[PBEsol] Ga-doped, O-deficient tetragonal ZrO2 (P42/nmc) with Ga on 6.25% of cation sites and compensating vacancies on 1.56% of O sites, epitaxially strained to the (111) plane of the polar phase at -3% biaxial strain, in its own lowest-energy orientation, single Zr30Ga2O63 SQS (remark: not checked against measurements; the tetragonal cell is distorted, and is tetragonal only on average): mean optical dielectric constant = 5.40
[LDA] Sc-doped polar orthorhombic ZrO2 (Pca2₁) with Sc on 12.5% of cation sites and charge-compensating vacancies on 3.12% of O sites, zero pressure, one Zr28Sc4O62 SQS (remark: not checked against measurements; the polar phase is strongly distorted): mean optical dielectric constant = 5.39
[r²SCAN] La-doped, O-deficient tetragonal HfO2 (P42/nmc) with La on 12.5% of cation sites and compensating vacancies on 3.12% of O sites, epitaxially strained to the (001) plane of the polar phase at -2% biaxial strain, in its own lowest-energy orientation, single Hf28La4O62 SQS (remark: not checked against measurements; the tetragonal cell is distorted, and is tetragonal only on average): mean optical dielectric constant = 4.65
[PBEsol] monoclinic (P21/c) Hf0.5Zr0.5O2 with Co on 3.12% of the cation sites and compensating vacancies on 1.56% of the O sites, stress-free, one quasi-random Zr16Hf15CoO63 cell (remark: not checked against measurements): mean optical dielectric constant = 5.15
[r2SCAN+rVV10] Al-doped, O-deficient tetragonal HfO2 (P42/nmc) with Al on 6.25% of cation sites and compensating vacancies on 1.56% of O sites, epitaxially strained to the (001) plane of the polar phase at +2% biaxial strain, in its own lowest-energy orientation, single Hf30Al2O63 SQS (remark: not checked against measurements; the tetragonal cell is distorted, and is tetragonal only on average): mean optical dielectric constant = 4.58
[LDA] Sc-doped, O-deficient tetragonal Hf0.5Zr0.5O2 (P42/nmc) with Sc on 18.8% of cation sites and compensating vacancies on 4.69% of O sites, zero pressure, one Hf13Zr13Sc6O61 SQS (remark: not checked against measurements; nearer to cubic than to tetragonal): mean optical dielectric constant = 5.27
[PBEsol] monoclinic (P21/c) Hf0.5Zr0.5O2 with La on 3.12% of the cation sites, Gd on 3.12% of the cation sites and compensating vacancies on 1.56% of the O sites, stress-free, one quasi-random Hf15Zr15LaGdO63 cell (remark: not checked against measurements): mean optical dielectric constant = 5.09
[LDA] monoclinic (P21/c) HfO2 with Y on 12.5% of the cation sites, Si on 6.25% of the cation sites and compensating vacancies on 3.12% of the O sites, stress-free, one quasi-random Hf26Y4Si2O62 cell (remark: not checked against measurements): mean optical dielectric constant = 4.72